Simulation summary

- HfNi4P2 (P42/mnm): r2SCAN permittivity at 633 nm (ε1) -2.1, permittivity at 633 nm (ε2) 11
- Ti4ZnSbN2 (P-6m2): r2SCAN permittivity at 633 nm (ε1) -1.4, permittivity at 633 nm (ε2) 21
- Ca2PtGe (P21/m): r2SCAN permittivity at 633 nm (ε1) -0.95, permittivity at 633 nm (ε2) 9.5
- Au2Al2Bi (I4/mmm): r2SCAN permittivity at 633 nm (ε1) -20, permittivity at 633 nm (ε2) 22
- Pd6Bi (R-3m): r2SCAN permittivity at 633 nm (ε1) -9.3, permittivity at 633 nm (ε2) 17
- YNi3Cu9 (C2/m): r2SCAN permittivity at 633 nm (ε1) -7.2, permittivity at 633 nm (ε2) 20
- V2NiGe (P4/mmm): r2SCAN permittivity at 633 nm (ε1) 0.36, permittivity at 633 nm (ε2) 27
- KLi2Cu2As2 (R-3m): r2SCAN permittivity at 633 nm (ε1) 5.5, permittivity at 633 nm (ε2) 3.5
- RuPt4 (R-3m): r2SCAN permittivity at 633 nm (ε1) -28, permittivity at 633 nm (ε2) 26
- NiPd6Pt (P4/mmm): r2SCAN permittivity at 633 nm (ε1) -19, permittivity at 633 nm (ε2) 19
- Sc3SnB (Pm-3m): r2SCAN permittivity at 633 nm (ε1) 7.8, permittivity at 633 nm (ε2) 17
- TiRh2Zn (P4/mmm): r2SCAN permittivity at 633 nm (ε1) 7.2, permittivity at 633 nm (ε2) 25